Calculated properties

We ran HSE06 on substitutional iron on the tantalum site (site 2 of 2) in TaSe₃ [No. 11] (1/8 substitution) and found that its density of states within about 0.4 eV of the Fermi level is 0.182 states/eV per atom, its spin polarisation near the Fermi level is 7.80 %, its net spin moment of the cell is 3.558 μB and its largest spin moment on one atom is 3.716 μB.
When a 2D slab of Pt₂TaS₃Se₃ [No. 8] (1-layer-thick film) is calculated with SCAN+rVV10 (remark: doubtful), the work function is 4.68 eV.
When V₂MgP₂O₁₀ [No. 12] is calculated with PBEsol, the lattice constant a is 8.857 Å, the lattice constant b is 6.354 Å and the lattice constant c is 6.340 Å.
When Ni4Au3In3 [P2/m] is calculated with optB88-vdW, the density of states within about 0.4 eV of the Fermi level is 0.610 states/eV per atom.
When a GaLiO₂(110) slab [No. 122] (4.7 Å thick layer) is calculated with MACE-MPA-0 (machine-learned potential), the surface energy is 1.20 J/m².
When Hg₂Cd₂MgS₅ [No. 119] is calculated with OFR2, the electron effective mass is 0.11 electron masses.
We ran PBEsol on Cd₈Te₃Se₄S [No. 8] and found that its hole mass (harmonic mean over directions) is 0.157 m_e and its energy of mixing from Cd2SeS and Cd2TeSe in the Pmc21 structure is 10.55 meV/atom.
When an Ir₂LaSrGe₄(010) slab [No. 38] (8.8 Å thick layer) is calculated with r²SCAN, the work function is 3.56 eV.